First-principles data

crystal & space group & method & remark & ΔEf [eV atom⁻¹] & measured \\
\hline
In2SnS5 & P1 & SCAN & doubtful: it includes the strain energy of another functional's geometry & -0.50 & - \\
AgGaGeSe4 & I-4 & vdW-DF-C09 & - & -0.34 & - \\
yttrium bismuthide & Pm-3m & DFT (PBEsol) & - & -0.70 & YBi (NaCl type, Fm-3m): formation enthalpy = -44 kcal/mol \\
ordered ZnSn0.5Si0.5O3 & R3 & SevenNet-0 (machine-learned potential) & - & -1.78 & - \\
NbRu2Ti3 & P4/mmm & PET-OMat-S (machine-learned potential) & - & -0.49 & - \\
ordered W0.5Mo0.5S0.25Te1.75 & P3m1 & r²SCAN+rVV10 & - & -0.27 & - \\
Bi4Si3 & P-43m & PET-OMat-S (machine-learned potential) & - & 0.34 & - \\
BiHInRb & P3m1 & DFT-LDA & - & -0.29 & - \\
Ce2FeRuSi2 & P-4m2 & MACE-MPA-0 (machine-learned potential) & - & -0.65 & - \\
Fe3Ir3Ni & Cmcm & MACE-MPA-0 (machine-learned potential) & - & 0.01 & - \\
BaFe2Ga5 & Immm & SevenNet-l3i5 (machine-learned potential) & doubtful: it relaxed to a cell whose proportions differ from the given one's by over 8% & -0.26 & - \\
GeO8Si2Ti & Pm & DFT (PBEsol) & - & -2.61 & - \\
Al6CuPt3Ti2 & Cmmm & AM05 & doubtful: it includes the strain energy of another functional's geometry & -0.68 & - \\
LaNi4Pb & Cmmm & RPA@r²SCAN & doubtful: it includes the strain energy of another functional's geometry & -0.17 & - \\
Al6MoNb & P4/mmm & DFT-LDA & doubtful: it includes the strain energy of another functional's geometry & -0.36 & - \\
CPtSiSn & Pmm2 & mBEEF & doubtful: it includes the strain energy of another functional's geometry & 0.19 & - \\
AgCrNaO4 & I-4 & DFT (r2SCAN) & - & -1.53 & - \\
Pb3SSeTe & Imm2 & DFT (PBEsol) & - & -0.46 & - \\
Au5Pd & P4/mmm & BLYP & - & -0.04 & - \\
Cd4SeSPo2 & Ama2 & PET-MAD-S 1.6 (machine-learned potential) & - & -0.55 & - \\
TiMo & C2/m & optPBE-vdW & - & -0.13 & - \\
Hg3PbTe4 & P-43m & MACE-MPA-0 (machine-learned potential) & - & -0.18 & - \\
In4P4TeZn & R3m & SevenNet-0 (machine-learned potential) & - & -0.26 & - \\
Fe2Ge2Np & I4/mmm & DFT (PBEsol) & doubtful & -0.14 & - \\